First-principles data

RPBE ΔSCF on r2SCAN+rVV10 geometries gives an N atom (in C8H27HfN4; bonded to 2 C and Hf) of reacted Hf(NMe2)4 (turned into C8H27HfN4 (with H3 from the slab, on O)) on TiN(111) slab capped by a complete O plane in place of the next N plane, with one O–H bond per three capping O atoms (surface coverage 0.62 nm⁻²) (remark: not checked against measurements; an idealized termination; other products may be lower; the hole is probably overscreened in this small cell; a charge-transfer final state, so the main line may lie higher) a BE(N 1s) + Φ(adsorbate-free surface) − BE(N 1s, N bonded to 2 C and Hf in Hf(NMe2)4 gas) of 0.00 eV.

hybrid DFT (HSE06) predicts that Cd on Al's site in InAl3P4 [P-43m] (an ordered alloy, with the pure elements as reservoirs) (remark: not checked against measurements) has a formation energy ΔEf with the Fermi level at the center of the bandgap of 1.56 eV, a ground-state defect charge for EF − EV = Eg/2 of -1 e, a formation energy (charge +1, Fermi level at VBM) of 2.33 eV, a formation energy (charge 0, Fermi level at VBM) of 2.45 eV and a formation energy (charge -1, Fermi level at VBM) of 2.76 eV.

r2SCAN+rVV10 predicts that the band of the rock of CH3 bonded to N (mixed with the antisymmetric N-C stretch of CH3 bonded to N; the 3rd highest in wavenumber of 3 such; 6 modes per cell) at the reacting site after the step O-H* + Hf(NMe2)4 → O-Hf(NMe2)3* + HNMe2 on (2×1)-reconstructed Ge(100) surface with each dimer capped by one OH and one H and all OH on the same side of the row (cell area 1.3 nm²) (remark: not checked against measurements; the product may have lower forms) has an IR intensity per cell from the dynamic dipole normal to the surface of 8.8 km/mol.

DFT (PBEsol) gives Zn_{i} diffusion in zincblende aluminium arsenide (path: the lowest for long-range travel, charge 0) (remark: a rival form or path lies close; not checked against measurements) a migration volume (positive if pressure raises the barrier) of 2.9 Å3, a dE_m/dε for in-plane biaxial strain, (001) plane (ε > 0 in tension) of -13 meV/%, a smallest signed change in migration barrier per unit tensile strain over all orientations, uniaxial stress along [110] of -45 meV/% and a maximum strain derivative of the migration barrier over orientations, uniaxial stress along [110] (tensile strain positive) of 32 meV/%.

optB88-vdW//rev-vdW-DF2 predicts that Al(C2H5)3 on NiAl(110) with mixed Al/Ni termination and an iPr-amd precoverage of 1.2 per nm² (1.64 nm² cell, iPr-amd: N,N'-diisopropylacetamidinate) (remark: the same calculation in rev-vdW-DF2 missed its lab check on clean surfaces; the layer rearranges into a higher form than its reference, and a lower one may exist; the clean surface's cell may differ in width) has a change in adsorption energy relative to the clean surface (positive = weaker binding) of 0.40 eV.

RPBE//rev-vdW-DF2 gives atomic H adsorbed on Ir(211) precovered with 3.7 Si per nm² (1.09 nm² cell) (remark: the same calculation in rev-vdW-DF2 missed its lab check on clean surfaces) a formation energy with H2(g) as the reference state of -0.58 eV and a change in adsorption energy relative to the clean surface (positive = weaker binding) of 0.07 eV.

RPBE predicts that diffusion of Fe along the boundary of a Σ7 (321)[-111] symmetric tilt bicrystal of fcc Al (remark: the same calculation in r2SCAN missed its lab check; metastable, as the host can rebuild around the defect) has an energy of substitutional Fe paired with an Al-site vacancy, relative to the lowest-energy Fe state there of 0.56 eV.

DFT (PBEsol) gives the band of the O-H stretch of hydrogen-bonded OH bonded to Si (one mode per cell) at the reacting site before the step O-H* + O-MoO2Cl* → (O)2MoO2* + HCl (earlier: MoO2Cl2 binds at O-H and loses Cl as HCl) on (2×1)-reconstructed Si(100) surface with each dimer capped by one OH and one H and all OH on the same side of the row (cell area 1.2 nm²) (remark: not checked against measurements; another conformer than in r2SCAN+rVV10) an IR intensity per cell from the dynamic dipole normal to the surface of 130 km/mol.